First-principles data

[r²SCAN] Mn2Pd6Ag (C2/m) (remark: not the ground state): mean atomic volume = 15.2 Å^3/atom
[HSE06] Hf2CrN3 (I4/mmm): average DOS within approximately ±0.2 eV of the Fermi level = 0.167 states/eV per atom, spin polarization near the Fermi level = -17.28 %, largest local magnetic moment (spin contribution) = 3.049 μB